Simulation summary

rev-vdW-DF2 gives SiBrN(CH$_3$)$_2$* on Si-terminated HfSi(210) (cell axes b < c < a) a silicon–bromine bond length in the adsorbate of 2.50 angstrom.